Compound & System & Method & Remark & Adsorption energy E_ads (negative = exothermic) [eV] \\
\hline
α-quartz SiO2(0001) (9.7 geminal silanols per nm²) with adsorbed Si2Cl6 & molecularly adsorbed at 0.70 per nm² & ωB97M-V//r2SCAN+rVV10 & the same calculation in r2SCAN+rVV10 missed its lab check & -0.59 \\